Within DFT (r2SCAN), NiMnH in P4/mmm is found to have a ΔH_f of -0.14 eV atom⁻¹.

Within r2SCAN+rVV10, NiAs-type MgPo is found to have a D_calc of 6.80 g/cc and a cohesive energy (E_coh) of 2.85 eV atom⁻¹. As measured, it has a density of 6.7 g/cm³ (NiAs type, calculated from lattice parameters).